First-principles data

HSE06 + spin-orbit coupling gives holes in the valence band of SrAl2O4 (strontium aluminate) (C2) (remark: The holes are so heavy that they may hop rather than move in bands, which the calculation assumes) a thermoelectric power (TEP) at 600 K with doping of 1e+18 per cubic centimetre of 846 μV/K, a thermoelectric power (TEP) at 600 K with doping of 1e+19 per cubic centimetre of 648 μV/K, a thermoelectric power (TEP) at 600 K with doping of 1e+20 per cubic centimetre of 449 μV/K and a thermoelectric power (TEP) at 600 K with doping of 1e+21 per cubic centimetre of 250 μV/K. DFT (r2SCAN) gives WO3 (P-421m) (remark: has imaginary modes) a most imaginary phonon frequency of -32 1/cm, a highest phonon frequency ω_max of 1072 1/cm and a highest long-wavelength LO phonon frequency ωLO of 1031 1/cm. r2SCAN+rVV10 and r2SCAN predicts that the barium tin telluride BaSn2Te3 (P-3m1) has a frequency of the most intense IR-active phonon of 24 1/cm, an IR intensity of the most intense mode of 1303 km/mol, a ΣI_IR of 2700 km/mol and a maximum polar-mode LO frequency ωLO of 144 1/cm. DFT (r2SCAN) predicts that Ba2ScO3F (I4mm) has a Raman shift of the strongest line of 158 1/cm, an area fraction of the most intense Raman line in per cent of 31, a scattering efficiency of the strongest Raman line of 62 ×10⁻⁹ per cm per sr, a total Raman scattering efficiency S of 200 ×10⁻⁹ per cm per sr and a mean ε∞ of 3.67.